We ran r²SCAN ΔSCF on an O atom (bonded to 1 H at 0.97 Å, 1 Ti at 2.05 Å and 1 Hf at 2.06 Å; bonded to the added H; 2.0 Å into the monoclinic HfO2(010) from the electrode's outer plane) at interstitial H (2.2 Å into the monoclinic HfO2(010) from the electrode's outer plane) in a stack of O-enriched TiN(001)/monoclinic HfO2(010)/TiN(001) heterostructure (O excess of 3.7 nm⁻²) (remark: atoms' shifts narrowly missed their lab check; one small model of the interface) and found that its core-level O 1s binding-energy shift (relative to the same atom without the defect) is 2.03 eV.

We ran PBEsol ΔSCF on r²SCAN geometries on an O atom (bonded to 2 Zr at 2.11 to 2.25 Å and 2 Hf at 2.21 to 2.34 Å; 4.3 Å into the orthorhombic Hf0.5Zr0.5O2 from the electrode's outer plane that the polarization points away from) in a stack of W(001)/orthorhombic Hf0.5Zr0.5O2/W(001) stack (remark: atoms' shifts narrowly missed their lab check; one small model of the interface; the shift's zero is unsure by a few tenths of an eV) and found that its core-level O 1s binding-energy shift (relative to the mean line 3 to 5.5 Å from the metal in the orthorhombic Hf0.5Zr0.5O2) is 0.01 eV, its initial-state part of the O 1s shift (relative to the mean line 3 to 5.5 Å from the metal in the orthorhombic Hf0.5Zr0.5O2) is -0.01 eV and its final-state (screening) part of the O 1s shift (relative to the mean line 3 to 5.5 Å from the metal in the orthorhombic Hf0.5Zr0.5O2) is 0.02 eV.